DFT results

Formula & Case & Method & Remark & E_ads (negative for stable adsorption) [eV] \\
\hline
MeSO3H adsorbed on α-cristobalite SiO2(101) with 2.4 OSiMe3 and 2.4 OH per nm² & coverage 0.61 per nm², intact & rev-vdW-DF2//r2SCAN+rVV10 & not checked against measurements; distant slab atoms move, so it may depend on the cell's size; one of several forms of this termination & -0.73 \\